With DFT (r2SCAN), we obtain for the (100) surface of Li3PaO4 [I4/mmm] a valence band maximum below the vacuum level of 4.41 eV. With DFT (r2SCAN), we obtain for Ag3Cl2F [No. 139] a K0 of 51 GPa. With r²SCAN+rVV10, we obtain for CdInAsS [R3m] a D_calc of 5.20 g cm⁻³, a formation energy with respect to competing phases of 20 meV per atom and an E_coh of 3.08 eV/atom. Calculations on Cs3PSe4 [No. 62] with DFT (r2SCAN) yield a K0 of 14 GPa.